Al (Fm-3m), complex of off-centre F_Al with one H interstitial, supercell: 108 sites, separation: 3.05 Å, shared host neighbors: none, Al neighbors: 3 for F, 3 for H by PBEsol on rescaled r²SCAN geometries (remark: not checked against measurements; takes r2SCAN's k-mesh correction, which is too large for this functional; may include binding to the vacancy beside F; the interaction reaches far, so further shells and periodic images may matter) → pair binding energy (positive when binding is favorable) 0.345 eV
amorphous InGaZnO4 cooled from the melt at 3 K/ps, O atom (neighbours Ga at 1.89 Å (which has 5 O), In at 2.17 Å (6 O), In at 2.24 Å (6 O), In at 2.36 Å (6 O)), defect-free, melt-quenched sample 4 by LAK ΔSCF on r²SCAN geometries (remark: not checked against measurements; a learned potential made the glass) → ΔEB(O 1s) with respect to the pristine-film O average 0.07 eV
aqueous cleavage of the Si-O bond of Si(CH3)-O at a corner of the cage Si4O6, whose other corners bear H (a cluster model of a low-k organosilicate) by OH⁻, with 3 extra explicit water molecules and 1 M etchant, via a direct route with no adduct, other than the lowest route identified by r²SCAN-D4/SMD//B3LYP-D4 (remark: this method missed its lab check) → free energy of activation ΔG_act (25 °C, max. rise from reactants or any prior minimum) 67.6 kJ/mol
In_Sn in a puckered SnS single layer without substrate by r²SCAN+rVV10 (remark: not checked against measurements) → neutral defect formation energy (solid indium and α-tin references) 0.39 eV
clean Au(111) single-crystal surface, ordered monolayer of the thiol C10H5F17S (R-SH → RS* + ½ H2, R = 1H,1H,2H,2H-perfluorodecyl) by optB88-vdW on rev-vdW-DF2 geometries (remark: not checked against measurements; without the metal adatoms that real thiolates bind; without the herringbone reconstruction; a small difference, which magnifies errors) → grafting energy per additional molecule between grafting densities of 2.29 and 2.75 nm⁻² (negative = favourable) -1.7 eV, grafting energy per additional molecule between grafting densities of 2.75 and 3.43 nm⁻² (negative = favourable) -1.6 eV
near-interface Si dangling bond with three Si back-bonds at Al2O3/Si(001), 0.9 Å into the Si from interface 1, the upper (001) face of Si against Al2O3, total charge 0, reaction: Si• + HF → Si-F + H by HISS (remark: one path at one site in one model; the start was held apart, and is no minimum; the released atom ends up bonded, not free; the path dips below its start; not checked against measurements) → reaction energy (negative = exothermic) 0.14 eV
amorphous oxide with a metal composition of In:Ga:Zn = 5:1:6, 36 Zn atoms, defect-free, melt-quenched sample 1 by LAK on r²SCAN geometries (remark: such values missed their lab check; a learned potential made the glass) → mean absolute ⁶⁷Zn quadrupolar coupling constant C_Q over all sites 20.8 MHz, mean absolute value of C_Q (e²qQ/h) for ⁶⁷Zn in the 23 ZnO4 polyhedra 19.3 MHz, mean absolute value of C_Q (e²qQ/h) for ⁶⁷Zn in the 11 ZnO5 polyhedra 18.3 MHz
gallium zinc oxide (amorphous, 1 Ga per 1 Zn), H atom (neighbours Ga at 1.70 Å (which has 3 O), Ga at 1.73 Å (3 O); nearest O at 2.66 and 2.69 Å) at an O vacancy holding one H (charge 0; as H on metal; the missing O was bonded to 2 Ga and 1 Zn; nearest metals Ga at 1.8 Å, Ga at 2.0 Å, Zn at 2.4 Å, Ga at 3.6 Å and Ga at 3.7 Å) by r2SCAN meta-GGA (remark: not checked against measurements; a learned potential made the glass; this form is never the stable one in HSE06) → ¹H Fermi contact hyperfine coupling 75 MHz, principal ¹H hyperfine coupling constant of least magnitude 67.6 MHz, principal ¹H hyperfine coupling constant of intermediate magnitude 68.6 MHz, principal ¹H hyperfine coupling constant of greatest magnitude 88.8 MHz
isolated neutral Zn–Hg diatomic system, lowest state identified, spin-unrestricted SCF by scalar-relativistic r²SCAN → ⟨S²⟩ at 0.8 Å 2.01, ⟨S²⟩ at 0.9 Å 2.01, ⟨S²⟩ at 1 Å 2.01, ⟨S²⟩ at 1.1 Å 2.03, ⟨S²⟩ at 1.2 Å 2.01, ⟨S²⟩ at 1.3 Å 2.01
unsupported 6-cation-layer HfO2 (-111) slab cleaved from the monoclinic P21/c phase, bare, doped with 1 Al for Hf and 1 interstitial H per 44 Å² cell, dopants in the second cation layer by one-shot HSE06 on r²SCAN+rVV10 orbitals and geometries (remark: not checked against measurements; the k-mesh can miss a band edge) → ionization energy of the surface near the dopants 7.64 eV, ionization potential on the side away from the dopants 7.48 eV, electron affinity (E_vac − EC), near-dopant face 2.34 eV, E_vac − E_CBM at the far surface 2.17 eV, calculated Eg (counting any surface states) 5.30 eV
the reaction CNH* → NH* + C* on Ru(0001) by harmonic transition-state theory on rev-vdW-DF2 (remark: this method missed its lab check on barriers) → log10 kf(200 °C) in s⁻¹ 3.0, log10 kf(300 °C) in s⁻¹ 4.7, log10 kf(400 °C) in s⁻¹ 5.9, base-10 logarithm of the per-site reverse rate constant in s⁻¹ at 300 °C and unit coverages -3.4
surface reaction CH3CH_ads → CH3_ads + CH_ads over Cu(111) by rev-vdW-DF2 → C···C distance in the TS, breaking bond 2.23 angstrom, imaginary frequency of the transition state (magnitude, rigid slab) 245 cm⁻¹, Bader charge on the adsorbate in the transition state (net) -0.54 e, ZPE correction to the forward barrier -0.05 eV
GaN(0001) with Ga on-top site coverages θ(NH2) = 0.75 and θ(NH3) = 0.25, band of the torsion of NH2 bonded to Ga (the highest in wavenumber of 4 such; one mode per cell), cell area 1.0 nm² by rev-vdW-DF2 (remark: not checked against measurements; the slab has an unscreened polarization field) → IR band intensity per simulation cell (electric field along the surface normal) 0.0 km/mol
P2(ads) → 2 P(ads) on Ir(211) by non-spin-polarized r²SCAN+rVV10//rev-vdW-DF2 (remark: the same calculation in rev-vdW-DF2 missed its lab check; these minima needn't be the lowest) → forward barrier height from the neighboring reactant-side minimum to the saddle point 0.063 eV, reverse reaction barrier, Eb,rev, from the minimum reached by downhill relaxation from the TS to the product side 0.632 eV
Al(CH3CH(CH2)CH3)3 adsorbed on Al/Ni-terminated NiAl(110) precovered with 7.3 CO per nm², surface cell area 1.64 nm² by r²SCAN+rVV10//rev-vdW-DF2 (remark: a rough estimate, and no saddle) → energy barrier for the molecule to penetrate the adlayer, relative to the gas phase 0.21 eV
zinc blende GeSi, substitutional B impurity at the Ge site (B_Ge), ordered host, 1×10²⁰ defects per cm³ in charge state -1, at 300 K, within the RTA, excluding free-carrier scattering by HSE06 (partly with r²SCAN force constants) + T-matrix and Boltzmann transport (remark: the same calculation in r2SCAN missed its lab check on dopants that give free carriers; the real, disordered material conducts heat much less well) → frequency below which phonons contribute 50% of κL 1.7 THz, phonon mean free path at 50% cumulative thermal conductivity 910 nm